CdZnSSe [Pmn21], (100) surface, 8.1 Å film by Stillinger-Weber (force field) → surface formation energy 0.9 J/m^2
SrCo2GeN [Cmcm], (100) surface, 7.8 Å film by vdW-DF3-opt2 (remark: doubtful: it includes the strain energy of another functional's geometry) → surface formation energy 1.6 J/m^2
Cu2MgY(110) [Fm-3m], 9.3 Å film by PET-OMat-S (machine-learned potential) → surface formation energy 1.0 J/m^2
Al2CoO8Te(010) [Cmmm], 9.5 Å film by PET-OMat-S (machine-learned potential) → surface formation energy 0.5 J/m^2
AlIn3N4(11-20) [R-3m], 8.0 Å film by r²SCAN+rVV10 → surface formation energy 2.1 J/m^2
GeMnSr(100) [P4/nmm], 4.0 Å film by r2SCAN (remark: doubtful: it includes the strain energy of another functional's geometry) → surface formation energy 1.0 J/m^2
Si2TiZr2(100) [P4/mbm], 6.8 Å film by PET-OMAD-S (machine-learned potential) → surface formation energy 2.4 J/m^2
Au6Cu5 [Immm], (001) surface, 17.8 Å film by BEEF-vdW (remark: doubtful: it includes the strain energy of another functional's geometry) → surface formation energy 0.9 J/m^2
Mn5MoV4(110) [P4/mmm], 6.0 Å film by r²SCAN+rVV10 (remark: doubtful: it includes the strain energy of another functional's geometry) → surface formation energy 2.6 J/m^2
BiScSe3(100) [P21/m], 13.0 Å film by LDA (remark: doubtful: it includes the strain energy of another functional's geometry) → surface formation energy 0.7 J/m^2
Hf4AlP [I422], (100) surface, 13.1 Å film by PBEsol → surface formation energy 2.5 J/m^2
CuGdIn(10-10) [P-62m], 19.2 Å film by PBEsol → surface formation energy 1.4 J/m^2
In2Rh2Sn(10-10) [P-3m1], 3.8 Å film by r2SCAN → surface formation energy 1.4 J/m^2
CoFeNi4Pt4(110) [P4mm], 5.6 Å film by PET-OMat-S (machine-learned potential) → surface formation energy 2.2 J/m^2
Al5Ti(100) [Cmmm], 7.9 Å film by PBEsol → surface formation energy 1.4 J/m^2
BiFS(11-20) [P63mc], 4.0 Å film by r²SCAN+rVV10 → surface formation energy 0.5 J/m^2